When TiSnO4 [Pmma, #51] is calculated with MACE-MPA-0 (machine-learned potential), the formation energy is -2.3 eV/atom.
We ran PET-OMat-S (machine-learned potential) on Ge2Y2Te5 [P-3m1] (remark: doubtful: it includes the strain energy of another functional's geometry) and found that its formation energy is -0.8 eV/atom.
We ran PBE+D3(BJ) on AgO4I [I-42m, #121] (remark: doubtful) and found that its formation energy is -0.1 eV/atom.
We ran MACE-MPA-0 (machine-learned potential) on LaY2AlO6 [P3m1] and found that its formation energy is -3.2 eV/atom.